At the RPBE level, a (012)-oriented surface of Co4Ni8Na3KO16 (Cmmm) shows an adsorption energy of H by RPBE of -0.50 eV. According to HSE06 hybrid DFT, Ta6RuPaSr16O24N8 (P1) has a computed band gap of 1.66 eV. According to DD-r2SCANH with spin-orbit coupling, GaZnSbTe (Pmn2_1) has a computed band gap of 1.33 eV. According to r2SCAN meta-GGA, Al3BN4 (Pmn21) has an electronic permittivity by r2SCAN of 4.40. According to G₀W₀@r2SCAN (with r2SCAN's spin-orbit coupling added), SnMg2Te2I2 (R-3m) has a computed least direct gap by G0W0 with spin-orbit coupling of 2.16 eV and a computed excess of the least direct gap over the band gap by G0W0 with spin-orbit coupling of 0.74 eV. According to r2SCAN meta-GGA, Ti3Cr2Si3 (C2/m) has a largest atomic moment of 2.18 μB, a magnetisation of 0.00 T, a size of the spin polarisation at Fermi level of 0.00 % and a lead of parallel spins over the best other order of -34 meV per magnetic atom. At the r2SCAN meta-GGA level, ThGe3 (Cmcm) shows a formation energy of -0.44 eV/atom. According to r2SCAN meta-GGA, TlRb7Te4 (R-3m) has a volume of 50.9 Å³/atom. At the r2SCAN meta-GGA level, CrZn2MgN4 (I-42m) shows a formation energy of -0.47 eV/atom. According to r2SCAN meta-GGA, the (010) surface of K3LaAs2 (Ibam) has a surface energy of 0.27 J/m2. According to r2SCAN meta-GGA, BaPd3Cu2 (P6/mmm) has a volume of 18.1 Å³/atom. At the HSEsol level, Zn16Ge15BiSb31Te (P1) shows a computed band gap of 0.63 eV.